First-principles data

Crystal & Space group & Functional & Remark & Excess enthalpy over a mechanical mixture of P2/m Hf$_2$ZrTiO$_8$ and P2/m Ge$_2$ZrTiO$_8$ [meV/atom] \\
\hline
HfGeZrTiO$_8$ & No. 6 & PBEsol & doubtful: the cell and its end members may not have kept one structure & 10.44 \\